Calculated properties

| compound | symmetry | case | functional | remark | result |
|---|---|---|---|---|---|
| Ba$_2$As$_6$O$_{11}$ | P1 | mobile electrons | r2SCAN+SOC | - | Seebeck coefficient at 600 K and a carrier concentration of 1e+18 cm⁻³ -736 μV/K; Seebeck coefficient at 600 K and a carrier concentration of 1e+19 cm⁻³ -538 μV/K; Seebeck coefficient at 600 K and a carrier concentration of 1e+20 cm⁻³ -339 μV/K; Seebeck coefficient at 600 K and a carrier concentration of 1e+21 cm⁻³ -133 μV/K |
| strontium magnesium copper antimonide Sr$_3$Mg$_2$Cu$_2$Sb$_4$ | P$\bar{3}$m1 | holes in the valence band | r2SCAN+SOC | The undoped crystal's own electrons and holes change the coefficient by 10 μV/K or more up to 10¹⁸ per cm³ at 600 K and up to 10¹⁹ at 900 K, and the second set's often at heavier doping and lower temperature too. Those values hang on the gap, and on giving electrons and holes the same relaxation time. r2SCAN usually makes a gap too narrow. HSE06 gives these bands a gap of 0.60 eV | Seebeck coefficient at 600 K and a carrier concentration of 1e+18 cm⁻³ 194 μV/K; Seebeck coefficient at 600 K and a carrier concentration of 1e+19 cm⁻³ 208 μV/K; Seebeck coefficient at 600 K and a carrier concentration of 1e+20 cm⁻³ 89 μV/K |
| calcium indium nitride Ca$_2$InN | Cmcm | holes in the valence band | r2SCAN+SOC | The undoped crystal's own electrons and holes change the coefficient by 10 μV/K or more up to 10²¹ per cm³ at 300 K, up to 10²¹ at 600 K and up to 10²¹ at 900 K, and the second set's often at heavier doping and lower temperature too. Those values hang on the overlap, and on giving electrons and holes the same relaxation time. r2SCAN can close a real gap. HSE06 gives these bands no gap | Seebeck coefficient at 600 K and a carrier concentration of 1e+18 cm⁻³ 14 μV/K; Seebeck coefficient at 600 K and a carrier concentration of 1e+19 cm⁻³ 14 μV/K; Seebeck coefficient at 600 K and a carrier concentration of 1e+20 cm⁻³ 14 μV/K; Seebeck coefficient at 600 K and a carrier concentration of 1e+21 cm⁻³ 10 μV/K |
| Li4WO5 | P-1 | holes | r2SCAN+SOC | - | Seebeck coefficient at 600 K and a carrier concentration of 1e+18 cm⁻³ 825 μV/K; Seebeck coefficient at 600 K and a carrier concentration of 1e+19 cm⁻³ 626 μV/K; Seebeck coefficient at 600 K and a carrier concentration of 1e+20 cm⁻³ 428 μV/K; Seebeck coefficient at 600 K and a carrier concentration of 1e+21 cm⁻³ 230 μV/K |
| magnesium mercury telluride MgHg$_2$Te$_3$ | Cc | mobile electrons | HSE06+SOC | - | Seebeck coefficient at 600 K and a carrier concentration of 1e+18 cm⁻³ -266 μV/K; Seebeck coefficient at 600 K and a carrier concentration of 1e+19 cm⁻³ -108 μV/K |
| barium oxide Ba$_4$O$_3$ | P$\bar{4}$3m | mobile electrons | HSE06+SOC | - | Seebeck coefficient at 600 K and a carrier concentration of 1e+18 cm⁻³ -229 μV/K; Seebeck coefficient at 600 K and a carrier concentration of 1e+19 cm⁻³ -409 μV/K; Seebeck coefficient at 600 K and a carrier concentration of 1e+20 cm⁻³ -242 μV/K; Seebeck coefficient at 600 K and a carrier concentration of 1e+21 cm⁻³ -74 μV/K |
| Ga$_4$As$_3$N | P$\bar{4}$3m | mobile electrons | r2SCAN+SOC | The undoped crystal's own electrons and holes change the coefficient by 10 μV/K or more up to 10²⁰ per cm³ at 300 K, up to 10²⁰ at 600 K and up to 10²⁰ at 900 K, and the second set's often at heavier doping and lower temperature too. Those values, of which some even have their sign reversed, hang on the overlap, and on giving electrons and holes the same relaxation time. r2SCAN can close a real gap. HSE06 gives these bands no gap | Seebeck coefficient at 600 K and a carrier concentration of 1e+18 cm⁻³ 23 μV/K; Seebeck coefficient at 600 K and a carrier concentration of 1e+19 cm⁻³ 21 μV/K; Seebeck coefficient at 600 K and a carrier concentration of 1e+20 cm⁻³ -6 μV/K |
| 3R-RhAgO$_2$ | - | holes in the valence band | r2SCAN+SOC | The undoped crystal's own electrons and holes change the coefficient by 10 μV/K or more up to 10¹⁸ per cm³ at 600 K and up to 10¹⁹ at 900 K, and the second set's often at heavier doping and lower temperature too. Those values, of which some even have their sign reversed, hang on the gap, and on giving electrons and holes the same relaxation time. r2SCAN usually makes a gap too narrow. HSE06 gives these bands a gap of 2.12 eV | Seebeck coefficient at 600 K and a carrier concentration of 1e+18 cm⁻³ 716 μV/K; Seebeck coefficient at 600 K and a carrier concentration of 1e+19 cm⁻³ 628 μV/K; Seebeck coefficient at 600 K and a carrier concentration of 1e+20 cm⁻³ 431 μV/K; Seebeck coefficient at 600 K and a carrier concentration of 1e+21 cm⁻³ 235 μV/K |
| FeSi$_4$P$_4$ | P1 | holes in the valence band | r2SCAN+SOC | The undoped crystal's own electrons and holes change the coefficient by 10 μV/K or more up to 10¹⁸ per cm³ at 900 K, and the second set's often at heavier doping and lower temperature too. Those values hang on the gap, and on giving electrons and holes the same relaxation time. r2SCAN usually makes a gap too narrow. HSE06 gives these bands a gap of 1.76 eV | Seebeck coefficient at 600 K and a carrier concentration of 1e+18 cm⁻³ 794 μV/K; Seebeck coefficient at 600 K and a carrier concentration of 1e+19 cm⁻³ 595 μV/K; Seebeck coefficient at 600 K and a carrier concentration of 1e+20 cm⁻³ 398 μV/K; Seebeck coefficient at 600 K and a carrier concentration of 1e+21 cm⁻³ 210 μV/K |
| Mg3[BPO4(OH)3]2·6H2O | P-1 | electrons | r2SCAN+SOC | - | Seebeck coefficient at 600 K and a carrier concentration of 1e+18 cm⁻³ -500 μV/K; Seebeck coefficient at 600 K and a carrier concentration of 1e+19 cm⁻³ -304 μV/K; Seebeck coefficient at 600 K and a carrier concentration of 1e+20 cm⁻³ -128 μV/K |
| GeAs$_2$Se$_4$ | R$\bar{3}$m | mobile electrons | HSE06+SOC | - | Seebeck coefficient at 600 K and a carrier concentration of 1e+18 cm⁻³ -518 μV/K; Seebeck coefficient at 600 K and a carrier concentration of 1e+19 cm⁻³ -330 μV/K; Seebeck coefficient at 600 K and a carrier concentration of 1e+20 cm⁻³ -172 μV/K; Seebeck coefficient at 600 K and a carrier concentration of 1e+21 cm⁻³ -100 μV/K |
| monoclinic AlGaO$_3$ | - | mobile electrons | HSE06+SOC | - | Seebeck coefficient at 600 K and a carrier concentration of 1e+18 cm⁻³ -448 μV/K; Seebeck coefficient at 600 K and a carrier concentration of 1e+19 cm⁻³ -255 μV/K; Seebeck coefficient at 600 K and a carrier concentration of 1e+20 cm⁻³ -94 μV/K |
| rhodium tantalum oxide RhTaO$_4$ | I4$_1$md | holes in the valence band | r2SCAN+SOC | The undoped crystal's own electrons and holes change the coefficient by 10 μV/K or more up to 10¹⁸ per cm³ at 900 K, and the second set's often at heavier doping and lower temperature too. Those values hang on the gap, and on giving electrons and holes the same relaxation time. r2SCAN usually makes a gap too narrow. HSE06 gives these bands a gap of 2.72 eV | Seebeck coefficient at 600 K and a carrier concentration of 1e+18 cm⁻³ 702 μV/K; Seebeck coefficient at 600 K and a carrier concentration of 1e+19 cm⁻³ 504 μV/K; Seebeck coefficient at 600 K and a carrier concentration of 1e+20 cm⁻³ 308 μV/K; Seebeck coefficient at 600 K and a carrier concentration of 1e+21 cm⁻³ 130 μV/K |
| In$_2$AgPSe$_2$ | I$\bar{4}$m2 | mobile electrons | r2SCAN+SOC | The undoped crystal's own electrons and holes change the coefficient by 10 μV/K or more up to 10¹⁸ per cm³ at 600 K and up to 10¹⁸ at 900 K, and the second set's often at heavier doping and lower temperature too. Those values hang on the gap, and on giving electrons and holes the same relaxation time. r2SCAN usually makes a gap too narrow. HSE06 gives these bands a gap of 0.81 eV | Seebeck coefficient at 600 K and a carrier concentration of 1e+18 cm⁻³ -225 μV/K; Seebeck coefficient at 600 K and a carrier concentration of 1e+19 cm⁻³ -105 μV/K |
| LiGaAs2O7 | C2 | holes | HSE06+SOC | - | Seebeck coefficient at 600 K and a carrier concentration of 1e+18 cm⁻³ 797 μV/K; Seebeck coefficient at 600 K and a carrier concentration of 1e+19 cm⁻³ 598 μV/K; Seebeck coefficient at 600 K and a carrier concentration of 1e+20 cm⁻³ 401 μV/K; Seebeck coefficient at 600 K and a carrier concentration of 1e+21 cm⁻³ 208 μV/K |
| NbSr$_2$O$_3$N | Cmcm | mobile electrons | r2SCAN+SOC | The undoped crystal's own electrons and holes change the coefficient by 10 μV/K or more up to 10¹⁸ per cm³ at 900 K, and the second set's often at heavier doping and lower temperature too. Those values hang on the gap, and on giving electrons and holes the same relaxation time. r2SCAN usually makes a gap too narrow. HSE06 gives these bands a gap of 1.52 eV | Seebeck coefficient at 600 K and a carrier concentration of 1e+18 cm⁻³ -538 μV/K; Seebeck coefficient at 600 K and a carrier concentration of 1e+19 cm⁻³ -340 μV/K; Seebeck coefficient at 600 K and a carrier concentration of 1e+20 cm⁻³ -145 μV/K |